## TS for inward diffusion of N into Si-terminated tetragonal WSi2(112), the most weakly bound atom of an adsorbed layer of 4.8 N atoms/nm² (4 per cell), with the others left on the surface, between its most stable site up to 2.15 Å deep and that 2.15 to 4.3 Å deep
rev-vdW-DF2 results
h_N above the clean-surface top atomic plane: -2.94 Å
nearest-neighbor N–Si distance: 1.80 Å
nearest-neighbor N–W distance: 1.99 Å
d(N–N) to the nearest other atom of the adlayer: 4.25 Å
Bader effective charge of N: -2.08 e

## N(ads) on the (Co,Si)-terminated (100) face of CoSi, the most weakly bound atom of an adsorbed layer of 10.3 N atoms/nm² (8 per cell), with the others left on the surface, most stable site
rev-vdW-DF2 results
remark: metastable, as a structure with another adatom moved lies over 1 eV lower
h_N above the clean-surface top atomic plane: 1.04 Å
nearest-neighbor N–Si distance: 1.74 Å
nearest-neighbor N–Co distance: 2.04 Å
d(N–N) to the nearest other atom of the adlayer: 2.59 Å
Bader effective charge of N: -1.70 e

## interstitial N in the subsurface of Al/Rh-terminated RhAl(110), the most weakly bound atom of an adsorbed layer of 5.3 N atoms/nm² (4 per cell), with the others left on the surface, most stable site up to 2.15 Å deep
rev-vdW-DF2 results
h_N above the clean-surface top atomic plane: -0.81 Å
nearest-neighbor N–Al distance: 1.89 Å
nearest-neighbor N–Rh distance: 2.09 Å
d(N–N) to the nearest other atom of the adlayer: 2.97 Å
Bader effective charge of N: -1.48 e

## transition state of nitrogen in-diffusion at the Ni–Si-terminated NiSi(010) surface, axes b < a < c, 1.7 N atoms/nm², between its most stable site on the surface and that up to 2.15 Å deep
rev-vdW-DF2 results
remark: a whole plane shifted sideways, so it may depend on the slab's size
h_N above the clean-surface top atomic plane: -0.29 Å
nearest-neighbor N–Si distance: 1.74 Å
nearest-neighbor N–Ni distance: 1.99 Å
Bader effective charge of N: -1.78 e